First-principles data

| Crystal | System | Theory | Remark | Barrier to pass through the sheet from the upper-side physisorption well [eV] |
|---|---|---|---|---|
| one Xe atom on free-standing monolayer h-BN with a 16-atom hole (four rings, fused as in pyrene) whose 10 rim atoms each carry one H | relaxed defect asymmetric between its two sides, one designated the upper | HSE06-D3(BJ) on r2SCAN+rVV10 geometries | r2SCAN+rVV10 missed its lab check on the few such cases measured; partly strain, at r2SCAN+rVV10's lattice constant | 0.040 |